| crystal | symmetry | theory | result |
|---|---|---|---|
| ScIrAl | Pnma | r²SCAN | electronic density of states N(E_F) with SO coupling 0.67 per eV per atom; atomization energy per atom with SOC 5.65 eV/atom |
| MoFe2Pt8 | C2/m | r²SCAN | electronic density of states N(E_F) with SO coupling 0.65 per eV per atom |
| InPtRhY | F-43m | r²SCAN | electronic density of states N(E_F) with SO coupling 0.66 per eV per atom |
| PdPtIn | C2/m | r²SCAN | electronic density of states N(E_F) with SO coupling 0.31 per eV per atom |
| La2AgAu4Al3 | P-4m2 | r²SCAN | electronic density of states N(E_F) with SO coupling 0.53 per eV per atom |
| Ag2PtSc3 | Cmmm | r²SCAN | electronic density of states N(E_F) with SO coupling 0.64 per eV per atom |
| Ag2Au | Cm | r²SCAN | electronic density of states N(E_F) with SO coupling 0.26 per eV per atom |
| Au2BaGeTe4 | I222 | r2SCAN+rVV10 | electronic density of states N(E_F) with SO coupling 0.04 per eV per atom |